Simulation summary

Crystal  Space group  Case  Theory  Incompressibility [GPa]  experiment
Hf4TiN5  I4/mmm  -  PET-MAD-S 1.6 (machine-learned potential)  230  -
CsF (cesium fluoride)  #216  -  r2SCAN  16  CsF (Fm-3m): bulk modulus = 25 GPa
ordered Sn₀.₅Ge₀.₅  #156  -  GFN1-xTB (tight binding)  59  -
FeAl₂  #139  in the RuAl₂ lattice  MACE-MPA-0 (machine-learned potential)  64  -
Li₉Ge₄  #194  -  PET-MAD-S 1.6 (machine-learned potential)  32  -
ordered HfS₁.₈Se₀.₂  #156  -  MACE-MPA-0+D3(BJ) (machine-learned potential)  43  -
ordered Sn₀.₃Si₀.₇  #160  -  PBEsol  70  -
KRbBi2F8  P2/m  -  PBEsol  47  -
InSc₂N₃  #71  -  PBE  184  -
GeSc₂Se₂Te₂  #1  -  PET-OMat-S (machine-learned potential)  25  -
SnTiSe₄  #164  -  PBE+D3(BJ)  38  -
Li₂HgI₄  #82  -  PET-OMat-S+D3(BJ) (machine-learned potential)  15  -
dhcp Al  P63/mmc  -  EAM (force field)  74  Al (Fm-3m): bulk modulus = 75 GPa (adiabatic)
Zr3Mo3C2N4  P3m1  -  PET-MAD-S 1.6 (machine-learned potential)  260  -
TiPtS₄  #10  -  MACE-MPA-0+D3(BJ) (machine-learned potential)  40  -
rutile germanium dioxide  -  -  MACE-MPA-0+D3(BJ) (machine-learned potential)  215  bulk modulus = 259 GPa (tetragonal)